| Compound | System | Method | Remark | q(E<sub>F</sub> = E<sub>VBM</sub>), a-InGaZnO<sub>4</sub> [e] | Stable charge state at the CBM of amorphous InGaZnO<sub>4</sub> [e] |
|---|---|---|---|---|---|
| defect complex of an oxygen vacancy and an added nitrogen atom near the a-SiO<sub>2</sub>/a-InGaZnO<sub>4</sub> heterointerface | 6.4 Å into the a-InGaZnO<sub>4</sub> from interface 1 | HISS | one site in one model; shallow levels aren't counted; includes a wider rearrangement of the stack | 4 | -1 |